First-principles data

orthorhombic In₄Te₂S (Pnnm), temperature: 300 by Boltzmann equation in r²SCAN+rVV10 => r2SCAN BTE mode-averaged phonon linewidth normalized by frequency at 300 K 4.30 %, relative coherence contribution to the lattice thermal conductivity at 300 K (BTE, r2SCAN) 23.00 %
monoclinic AlCrP₂O₂N₄ (P2₁/m), temperature: 300, grain: 20 by Boltzmann equation in r²SCAN => r2SCAN BTE mode-averaged phonon linewidth normalized by frequency at 300 K 0.45 %, relative coherence contribution to the lattice thermal conductivity at 300 K (BTE, r2SCAN) 0.54 %